TM run on Pt7Au2 (0001) surface in P-31m, #162, 6.9 Å thick film finished: density of states within about 0.2 eV of the Fermi level = 1.746 states/eV per atom
rev-vdW-DF2 run on CaAu2GaAl in P4/nmm, (100) surface, 8.6 Å film (remark: doubtful) finished: density of states within about 0.2 eV of the Fermi level = 0.396 states/eV per atom
HSE06 run on GaAl5Sb6 in R3, #146, neutral H interstitial defect (H(i)), 48-atom supercell, elemental reference states (remark: doubtful: it includes the strain energy of another functional's geometry) finished: formation energy = 1.65 eV
r2SCAN run on ZnNbF6 in P312, #149, neutral O interstitial defect (O(i)), calculated in a cell of 24 atoms finished: density of states within about 0.4 eV of the Fermi level = 0.553 states/eV per atom